r2SCAN with HSE06 band edges gives P on Si's site in SrMg3SiN4 [I41/a] an emission linewidth at 300 K for hole capture by the 0 charge state of 0.64 eV.
r2SCAN with HSE06 band edges gives the H(i) defect in Li4 Nb1 O12 Ta3 [#146] an emission linewidth at 300 K for hole capture by the 0 charge state of 0.68 eV.
r2SCAN with HSE06 band edges gives the N(O) defect in ordered Mg0.75Zn0.25O [#65] (4h site at (0.25, 0, 0.5)) a spectral width of the emission at T = 300 K (e⁻ capture, initial q = 0) of 0.69 eV.
r2SCAN with HSE06 band edges predicts that the N(O) defect in tetragonal scheelite bismuth vanadium tetraoxide [#88] has a spectral width of the emission at T = 300 K (e⁻ capture, initial q = 0) of 0.62 eV.